Calculated properties

Sc4CNO2 (I4/mmm), neutral C vacancy, 40-atom cell, from the pure elements
functional: r2SCAN meta-GGA
formation energy: 2.01 eV

Fe3Ni5(11-20) surface (R3m), 3.7 Å film
functional: DFT (PBEsol)
theoretical band gap: 0.00 eV

Ca2Au4SO7 (P1), middle pair
functional: HSE06 hybrid DFT
theoretical widest gap near the Fermi level: 2.819 eV
theoretical gap between filled and empty levels: 2.819 eV
interaction energy of the pair (negative for attraction): -0.173 eV

spinel Ni2GeO4, beryllium incorporated on the nickel sublattice, 1 in 8
functional: HSE06 hybrid DFT
theoretical widest gap near the Fermi level: 3.691 eV
theoretical gap between filled and empty levels: 3.691 eV
net spin moment of the cell: 14 μB
largest spin moment on one atom: 1.733 μB

Ti5Te4 (I4/m), cobalt incorporated on the titanium sublattice (12-fold site), 6.67% Co
functional: PBEsol+DMFT
largest lasting moment of a d shell in the paramagnet: 1.505 μB
largest instantaneous moment of a d shell: 1.791 μB

Ca2IrRhZn4 (Amm2)
functional: HSEsol+SOC
volume: 18.8 Å³/atom

Cd4Hg2Se5Te (P3m1), Al substituting for Hg (site 2 of 2), 1 in 6
functional: r2SCAN+D3(BJ)
remark: doubtful: it includes the strain energy of another functional's geometry
substitution energy: -1.07 eV

Nb3Si2 (P4/mbm), strontium incorporated on the niobium sublattice (6-fold site), 1 in 18
functional: HISS
density of states within about 0.4 eV of the Fermi level: 0.352 states/eV per atom

Ca5Mg4Al (P4/mmm), neutral aluminum vacancy, 40-atom cell, from the pure elements
functional: DFT-LDA
remark: doubtful: it includes the strain energy of another functional's geometry
formation energy: 0.80 eV

Mg3La3Pd2In(10-10) surface (P-62m), 19.6 Å film
functional: MS-B86bl
work function: 2.62 eV

Co8Pt3 (C2/m)
functional: DFT (PBEsol)
longitudinal speed of sound in a polycrystal: 5.370 km/s
transverse speed of sound in a polycrystal: 2.821 km/s
elastic Debye temperature: 412.1 K

V3Ir (Fm-3m)
functional: r2SCAN-L
density of states within about 0.4 eV of the Fermi level: 0.799 states/eV per atom